PET-OMat-S (machine-learned potential) run on intermetallic YCuZnGa2 (I4mm) finished: lowest zone-center optical phonon frequency (negative if imaginary) = 77.30 cm-1
PET-MAD-S 1.6 (machine-learned potential) run on Ba4Sn2SO7 (C2/m) finished: lowest zone-center optical phonon frequency (negative if imaginary) = 50.01 cm-1
SevenNet-l3i5 (machine-learned potential) run on Li2AlH5 (lithium aluminum hydride) (P4/mmm) finished: lowest zone-center optical phonon frequency (negative if imaginary) = -519.5 cm-1
PET-OMat-S (machine-learned potential) run on AuNi2VS4 (gold nickel vanadium sulfide) (P-42m) finished: lowest zone-center optical phonon frequency (negative if imaginary) = 43.31 cm-1
PET-OMat-S (machine-learned potential) run on Ti2CrIr2NiAl2 (P-4m2) finished: lowest zone-center optical phonon frequency (negative if imaginary) = 109.0 cm-1
SevenNet-0 (machine-learned potential) run on Ta3Ru3GeSi2 (P-62m) finished: lowest zone-center optical phonon frequency (negative if imaginary) = 32.28 cm-1
BEEF-vdW run on intermetallic Fe3Pt (P2/m) finished: lowest zone-center optical phonon frequency (negative if imaginary) = 89.22 cm-1
MACE-MPA-0 (machine-learned potential) run on KRuO3 (potassium ruthenium oxide) (R-3) finished: lowest zone-center optical phonon frequency (negative if imaginary) = 102.3 cm-1